First-principles data

When La2PtN2 [I4/mmm, #139] is calculated with HSE06, the calculated smallest valence-to-conduction band separation at the same k-point is 0.19 eV and the ρ is 9.39 g cm⁻³.